DFT (r2SCAN) predicts that V5CoSi2 (vanadium cobalt silicide) (space group No. 115) has a volume of 12 Å³/atom.
DFT (PBEsol) predicts that ZrNi2In5 (space group I4/mmm) (+1.5% biaxial strain in the (001) plane) has a volume of 19 Å³/atom.